Computed values

## B-phase VO2
DFT (r2SCAN) results
electronic density of states near the Fermi level (within about 0.4 eV): 0.302 states/eV per atom
spin polarisation near the Fermi level: 99.98 %
maximum site-projected spin moment: 1.031 μ_B

## rock-salt BaTe (No. 225)
GW (G0W0 from PBE) results
calculated minimum direct energy gap: 3.111 eV